DFT results

* (100) surface of non-polar orthorhombic (Pbcn) Hf0.5Zr0.5O2, bare, lowest termination found: r2SCAN+rVV10 (remark: not checked against measurements) surface energy 2.26 J/m²
* amorphous indium-gallium oxide (2:1 In:Ga), O atom (of a hydroxyl; neighbours In at 2.11 Å (which has 5 O), In at 2.25 Å (5 O), In at 2.31 Å (6 O); H at 0.989 Å; 0.99 Å from the defect) at interstitial H (charge +1; as a hydroxyl; nearest metals In at 2.5 Å, In at 2.6 Å, Ga at 2.6 Å, In at 2.6 Å and In at 2.7 Å): HSE06 ΔSCF on r2SCAN geometries (remark: a learned potential made the glass; without the cell's charged background, about 0.2 eV higher per unit of positive charge) O 1s XPS binding energy shift vs. the mean over O atoms in the defect-free film 1.90 eV
* Mo (Im3̄m), tensile axis ∥ [211], all other σ_ij = 0: r2SCAN d_min(Mo–Mo) at peak stress (neighbor pairs of the unstrained lattice) 2.63 Å, longest Mo–Mo bond length at peak stress (bonds as defined in the unstrained crystal) 3.52 Å
* amorphous gallium-zinc oxide (5:1 Ga:Zn), Ga atom (bonded to 4 O; 3.45 Å from the defect) at an O vacancy (charge +2; the missing O was bonded to 3 Ga and 1 Zn; nearest metals Ga at 1.9 Å, Zn at 2.4 Å, Ga at 2.4 Å, Ga at 2.5 Å and Ga at 3.2 Å): HSE06 on r2SCAN geometries (remark: such values missed their lab check; a learned potential made the glass) ⁷¹Ga quadrupole coupling C_Q (eQV_zz/h) 13.7 MHz
* Al₄Ca (I4/mmm), Ca vacancy (V_Ca): r2SCAN (remark: not checked against measurements; a lower path may exist) activation volume of migration in the basal plane 23.4 Å³, Vineyard prefactor of the jump rate, basal-plane hop 2.5 THz, magnitude of the imaginary frequency at the saddle point for basal-plane migration 4.4 THz
* clean GaAs(110), reaction SiH4(g) → SiH3* + H* (dissociative adsorption; SiH3 goes to the As atom and H to the Ga atom) at two top atoms that surface each other across a trough (bare Ga and bare As), 1.35 nm² cell: r2SCAN+rVV10 formed Si-As bond length in the final state (FS) 2.36 Å, formed H-Ga bond length in the final state (FS) 1.56 Å
* corundum (Al₂O₃), Al vacancy (V_Al), charge +1, spin 1, about C1 symmetry, nucleus: Al with 6 O at 1.81 to 2.00 Å, 1.93 Å from the atom with the most spin: r2SCAN on HSE06 geometries (remark: the state is in doubt) ²⁷Al quadrupolar coupling constant 4.20 MHz, Voronoi spin population of the atom -0.006 electrons
* gaseous Hf(NHSi(NH2)3)(CH3)2Cp: ωB97X-D3(BJ) magnitude of the dipole moment 2.83 D
* clean (001) surface of C54-TiSi₂, HfCl4 adsorbed on a full inhibitor layer of bis(dimethylamino)dimethylsilane (bound by SiMe2(NMe2)2 → SiC4H12N* + C2H6N*; 1.3 per nm²), lateral cell area 1.57 nm², under 10 Pa of gas: transition-state theory on optB88-vdW//r2SCAN+rVV10 (remark: not checked against measurements; it binds more strongly between the inhibitors; the slab has a lower form; with estimated vibrations) log10 of the fractional coverage of physisorbed or chemisorbed intact molecules in equilibrium with the gas at 250 °C, not counting reactions -9.9
* Ne–Zr pair (neutral atoms, isolated), spin-polarized (unrestricted), lowest state found: scalar-relativistic r2SCAN (remark: spin-contaminated, so the true ground state's may differ) N↑ − N↓ at 1.8 Å separation 2
* added oxygen atom in amorphous TaC, averaged over structural models, excluding tunneling: r2SCAN + harmonic transition-state theory (remark: not checked against measurements; the glass itself settled at a site, which makes this unsure; a most stable site has a host atom moved to another place, and a lower one may have been missed; for H in metallic glasses such barriers are mostly above the measured ones; a learned potential made the glass; may be off by several orders of magnitude) base-10 logarithm of the diffusivity in m²/s at 25 °C -64.8, base-10 logarithm of the diffusivity in m²/s at 100 °C -53.1, base-10 logarithm of the diffusivity in m²/s at 400 °C -32.4
* (101) face of α-cristobalite (SiO₂) bearing 4.9 chlorine atoms per square nanometer, reaction Cl* + aniline → NHPh* + HCl, lateral cell area 1.63 nm², under 10 Pa of gas: transition-state theory on optB88-vdW//r2SCAN+rVV10 (remark: r2SCAN+rVV10 missed its lab check on sticking probabilities) Arrhenius activation energy of the reaction from the adsorbed state at 250 °C 1.09 eV, log10(k/s⁻¹) from the adsorbed state at 250 °C 0.4, log10(k_rev/s⁻¹) at 250 °C 1.7, log10 of the probability of reaction per gas-surface collision at 250 °C -11.7
* S at the asymmetric 70° grain boundary (10 -6 -4 1)/(8 -6 -2 -9) in hcp Ru, lowest arrangement found, 3.97 solute atoms per nm²: LAK + Landauer transport (remark: the same calculation in r2SCAN missed its lab check on pure metals' clean boundaries; the solute changed the boundary's structure; a lower structure may exist) impurity-induced excess boundary resistance (resistance × area) 0.091 fΩ m², area-specific resistance 0.856 fΩ m², electron reflection coefficient R (mean), (10 6̄ 4̄ 1) side incidence 54.8 %, electron reflection coefficient R (mean), (8 6̄ 2̄ 9̄) side incidence 60.2 %, area-normalised Landauer conductance, G/A 0.6714 ×10¹⁵ S/m²
* initially bare β-Si3N4(10-10), after adsorbing 1.5 HF per nm², 1.32 nm² cell: r2SCAN+rVV10 (remark: a rebuilt layer, which a real surface needn't reach) ⟨q_Bader⟩, added H, CN_N = 1 0.45 e, average H–N distance for added H with 1 bonded N neighbours 1.016 Å
* monoclinic HfO₂, Hf-site B (B_Hf): r2SCAN N_unpaired (q = +3) 0.0, N_unpaired (q = 0) 1, N_unpaired (q = -1) 0.0
* AlMe2Cl adsorbed on fluorinated wurtzite ZnO(0001), with 5.6 bridging F per nm², coverage 0.92 per nm², intact: r2SCAN+rVV10 (remark: the slab has an unscreened polarization field; at best metastable, as a reacted form is lower in r2SCAN+rVV10; a bond of the surface opens) total Bader charge summed over the adsorbate atoms, net of nuclear charge 0.17 e, vacuum energy level shift on adsorption -0.02 eV
* Pca2₁ HfO₂ with 6.25% Si on the cation sites, zero stress, one Hf₃₀Si₂O₆₄ SQS supercell, coherent switching, oxygen moving across the cation planes, Pbcm pathway: r2SCAN+rVV10 (remark: not checked against measurements) ferroelectric switching barrier 191.3 meV per formula unit, ΔE(reversed − initial), same dopant site occupancy 0.1 meV per formula unit, spontaneous polarization P_s (half the switched charge along c) 81.0 μC/cm²
* clean In₀.₅Ga₀.₅As(110) slab, surface Ga atom (bonded to 3 As; 0.8 Å below the surface's top heavy atom; one of 3 alike): PBEsol ΔSCF on r2SCAN+rVV10 geometries (remark: its lab check passed, but had no case like this; the alloy is an ordered stand-in) Ga 2p3/2 core-level shift with respect to the substrate line 0.19 eV
* reaction Si(CH3)3(OC(CF3)(CHC(CF3)(O)))* → hfac* + Si(CH3)3* on Cu(111), hfac: hexafluoroacetylacetonate: r2SCAN+rVV10//rev-vdW-DF2 (remark: not checked against measurements) reaction energy at infinite separation of the adsorbed species 0.57 eV
* dissociation of adsorbed (CH₃)₃CN into CH₃C(CH₂)(CH₃)N* and H* on Si-terminated Mo₅Si₃(110): r2SCAN+rVV10//rev-vdW-DF2 (remark: the same calculation in rev-vdW-DF2 missed its lab check; the barrier may be too low, as DFT didn't follow the whole path) activation energy from the adsorbed reactant 1.71 eV
* glassy InGaZnO₄, O atom (neighbours Ga at 1.88 Å (which has 5 O), Zn at 1.96 Å (4 O), In at 2.18 Å (5 O); 2.68 Å from the defect) at interstitial H (charge -1; as H on metal; nearest metals In at 1.9 Å, In at 1.9 Å, Ga at 2.8 Å, Ga at 2.8 Å and Zn at 3.2 Å): r2SCAN ΔSCF (remark: not checked against measurements; a learned potential made the glass; usually not the lowest form at this charge; includes a lasting rearrangement of the glass; without the cell's charged background, about 0.2 eV higher per unit of positive charge) O 1s XPS binding energy shift vs. the mean over O atoms in the defect-free film -0.90 eV
* wz-CoO(0001) with 5.7 bridging OH nm⁻², as a model of the native oxide on cobalt, reaction O-H* + Hf(NMe2)4 → O-Hf(NMe2)3* + HNMe2 (Hf(NMe2)4 = tetrakis(dimethylamido)hafnium) at a full inhibitor layer of aniline (bound by aniline + OH* → C6H6N* + H2O; 3.6 per nm²), lateral cell area 1.40 nm², under 10 Pa of gas: transition-state theory on rev-vdW-DF2//r2SCAN+rVV10 (remark: not checked against measurements; a product has no bond to the surface, and might desorb; a surface atom is drawn up, over an unknown barrier; this method nearly closes the oxide's gap; with estimated vibrations) log10(k_rev/s⁻¹) at 250 °C 2.8
* H-terminated 4H-SiC(0001̄), neutral N atom on Si's site, simulation cell of area 0.98 nm²: r2SCAN+rVV10 (remark: this method missed its lab check; includes a rearrangement of the surface; the dopant has lost some of that site's bonds) segregation energy from the sixth atomic layer to the second atomic layer (negative if favourable) -0.89 eV, segregation energy from the sixth atomic layer to the fourth atomic layer (negative if favourable) -0.09 eV
* bare Al(111) slab, recoil ejection of Al from the surface, kick 25° from the outward normal at a random open azimuth to the Al atom, which has 9 Al-Al bonds to the surface and is outermost, 0.83 nm² cell at 0 K, one trajectory after a recoil of 5.38 eV: r2SCAN molecular dynamics potential energy change at 10.12 fs 0.39 eV, potential energy change at 19.36 fs 0.87 eV, potential energy change at 29.1 fs 1.27 eV, potential energy change at 39.37 fs 1.72 eV, potential energy change at 50.34 fs 2.22 eV, potential energy change at 62.27 fs 2.73 eV